DFT results

AlCa2GeP (P2_1/m); r2SCAN meta-GGA; Al 3p orbital occupancy per atom: 2.1; Ge 4s orbital occupancy per atom: 1.4; barycentre of the filled part of the Ge 4s band referenced to the valence band edge E_v: -8.11 eV; Ge 4p orbital occupancy per atom: 3.7; barycentre of the filled part of the Ge 4p band referenced to the valence band edge E_v: -2.17 eV; P 3p orbital occupancy per atom: 4.7
PuMnZn2O6 (C2/c); r²SCAN+U; formation energy per atom: -2.17 eV/atom
Zr5Si3N (P6_3/mcm); r2SCAN meta-GGA; resistivity–mean free path product along the worst axis: 35.2 ×10⁻¹⁶ Ω m²
Ga4ZnRh5 (P4/mmm); r2SCAN meta-GGA; average Bader volume of Rh: 16.2 Å3; average Bader volume of Zn: 10.7 Å3; average Bader volume of Ga: 10.7 Å3
ScCrRu4Ga2 (P4/mmm); r2SCAN meta-GGA; resistivity–mean free path product along the worst axis: 22.4 ×10⁻¹⁶ Ω m²
Zn7Cu2Ni2 (Imm2); r2SCAN meta-GGA; density of states at the Fermi level: 0.30 per eV per atom
Ga4Ni3La (P4/mmm); r2SCAN meta-GGA; plasma frequency ω_p: 5.24 eV; root-mean-square Fermi velocity: 5.44 ×10⁵ m/s; electrical resistivity times electron MFP: 10.1 ×10⁻¹⁶ Ω m²; lowest free-carrier plasma energy: 3.53 eV; ħω_p (max): 5.91 eV; ρ × λ (best axis): 8.15 ×10⁻¹⁶ Ω m²
Re6Eu4O19 (I23); r2SCAN meta-GGA; Re–O nearest-neighbor distance: 1.95 Å; Eu–O nearest-neighbor distance: 2.36 Å
Ni3CoLa4 (Pmm2); r2SCAN meta-GGA; partial DOS of La 5d states at E_F per eV and La atom: 0.78; partial DOS of La 4f states at E_F per eV and La atom: 0.076; partial DOS of Co 3d states at E_F per eV and Co atom: 0.57; partial DOS of Ni 3d states at E_F per eV and Ni atom: 0.30
Na2BiNpO6 (P21/c); HSE06 hybrid DFT; theoretical min. direct gap: 1.84 eV; theoretical band gap with SOC: 1.38 eV; theoretical lowest direct bandgap including spin-orbit interaction: 1.38 eV
Sn3Rh2CoMg3 (P-62m), 119Sn Mössbauer spectroscopy; r2SCAN meta-GGA; Sn Mössbauer isomer shift with respect to CaSnO3 or SnO2: 1.80 mm/s; Mössbauer quadrupole splitting of tin: -1.06 mm/s; EFG tensor eigenvalue V_zz for Sn: 11.9 ×10²¹ V/m²; tin electric field gradient (EFG) asymmetry parameter: 0.66
LaScAs2 (R-3m); r2SCAN meta-GGA (remark: metallic, and in good metals electrons carry most of the heat); K/G: 1.63; compressional wave velocity: 5.06 km s⁻¹; v_t: 2.94 km s⁻¹; mean sound velocity v_m: 3.26 km s⁻¹; Θ_D: 332 K; lower limit of lattice thermal conductivity: 0.71 W m-1 K-1
Ga8Pt6Mg (R-3); r2SCAN meta-GGA; unscreened Drude plasma frequency ħω_p: 5.08 eV; minimum Drude plasma frequency over polarization directions: 4.37 eV; first (lowest) plasmon energy: 13.97 eV; solar-weighted absorptance of an optically thick sample: 42 %; T_vis of a 10 nm film: 26 %; hyperbolic window width: 0.00 eV
Hf2MnFe (P4/mmm); r2SCAN meta-GGA; partial DOS of Hf 5d states at E_F per eV and Hf atom: 0.69; partial DOS of Mn 3d states at E_F per eV and Mn atom: 1.41; partial DOS of Fe 3d states at E_F per eV and Fe atom: 0.80
MgHfNb2N4 (P2/m); r2SCAN meta-GGA; color coordinate L*: 80; CIE 1976 a* coordinate: 2; yellowness (b*): 24; CIELAB chroma C*: 24
Au4Rb7Br (Cm); r2SCAN meta-GGA; resistivity–mean free path product along the worst axis: 171 ×10⁻¹⁶ Ω m²
Rh2NbSc (P4/mmm); r2SCAN meta-GGA; Nb quadrupolar coupling constant C_Q (absolute value): 8.16 MHz; maximum niobium nuclear quadrupole resonance (NQR) frequency: 1.36 MHz; EFG tensor eigenvalue V_zz for Rh: 4.64 ×10²¹ V/m²; rhodium electric field gradient (EFG) asymmetry parameter: 0.00
ScHBrCl (P-6m2); r²SCAN+rVV10 shifted to the HSE06 gap; direct absorption onset at α = 1 μm⁻¹: 3.67 eV; theoretical absorption threshold measured from the band-gap energy: 0.01 eV; direct absorption onset at α = 10 μm⁻¹: 4.09 eV; α_dir(589 nm): 0.00 per μm; photovoltaic efficiency limit of a 0.5 μm film from direct optical transitions: 0.5 %
Rb2MgTe2O6 (R-3m); r2SCAN meta-GGA; m_e* (∥ ab): 1.6 m_0; electron effective mass along [001]: 21 m_0
Pt12NiO16 (P-1); r²SCAN+U; Pt–O nearest-neighbor distance: 1.97 Å; Ni–O nearest-neighbor distance: 2.13 Å
C28H18Br4CoF2N2O2 (C2); r²SCAN+rVV10; mean atomic volume: 11.3 Å³/atom
AlGa2Fe6 (C2/m); r2SCAN meta-GGA; single-crystal elastic constant C44: 38.6 GPa; single-crystal elastic constant C55: 83.0 GPa; single-crystal elastic constant C66: 25.1 GPa; single-crystal elastic constant C15: -39.2 GPa; single-crystal elastic constant C25: 26.8 GPa; single-crystal elastic constant C35: 8.6 GPa
NaK3Rb2Br6 (C2/m); r²SCAN+rVV10; mean atomic volume: 35.2 Å³/atom
PaCu2Cs2Se4 (C2/m); r²SCAN+rVV10 shifted to the HSE06 gap; refractive index along c* at a wavelength of 589 nm: 2.38; refractive index along the b axis at 589 nm: 2.60; a-axis refractive index at 589 nm: 2.66
ZnNi2Hf3 (P4/mmm); r2SCAN meta-GGA; density of states at the Fermi level: 0.86 per eV per atom
Ni3Zn2O8 (P6_3mc); r²SCAN+U; dE_g/dP: -2.5 meV/GPa; theoretical volume deformation potential of the band gap a_V: 0.43 eV; theoretical a_V (lowest direct gap): -0.22 eV; K: 172 GPa
ZnAu6Ag2 (P4_2/mnm); r2SCAN meta-GGA; average Bader volume of Ag: 15.3 Å3; average Bader volume of Au: 18.5 Å3; average Bader volume of Zn: 11.8 Å3
CoZrHf3 (Cmmm); r2SCAN meta-GGA; formation energy per atom: -0.09 eV/atom
Pd4TiZrHfAs4 (Pm); r2SCAN meta-GGA; mean atomic volume: 17.6 Å³/atom
FeMg30SrO32 (P4/mmm); r²SCAN+U; bulk modulus: 162 GPa
LiNaTeS3 (P2_1/m); r2SCAN meta-GGA; energy above the convex hull: 73 meV atom⁻¹; atomization energy per atom: 3.03 eV/atom; volumetric mass density: 3.13 g cm⁻³; energy of formation including the spin-orbit interaction: -0.726 eV/atom
InCaP (P4/nmm); r²SCAN+rVV10; wavelength of the reflectance dip: 400 nm; reflectance at the dip: 30 %